We ran r2SCAN+rVV10 with HSE06 band edges on a film of As₂Te₃ (001) on SrTiO₃ (100), coincidence cell 2 and found that its E_v(As₂Te₃) - E_v(SrTiO₃) is 2.62 eV and its E_c(As₂Te₃) - E_c(SrTiO₃) is -0.0519 eV. We ran r2SCAN+rVV10 on Pm-3m YMg(111) on P-3m1 SrZn2P2(0001) and found that its shortest nearest-neighbor distance across the interface is 2.61 angstrom and its interface dipole barrier is -1.53 eV. When epsilon-FeSi-type nickel monosilicide is calculated with DFT-r2SCAN, the net spin moment is 0.00 μ_B/atom. We ran r2SCAN+rVV10 on Pa-3 SrN2O6(111) on Pn-3m Cu2O(111), fit 2 and found that its ideal work of separation is 0.712 J/m^2, its shortest nearest-neighbor distance across the interface is 1.87 angstrom and its interface dipole barrier is -0.00494 eV.